First-principles data

## Ti5Sr4Si4O22 (space group C2/m)
HSE06 results
theoretical E_g: 3.58 eV

## ZrSm2S5 (space group Pnma)
r2SCAN results
bulk modulus B: 88 GPa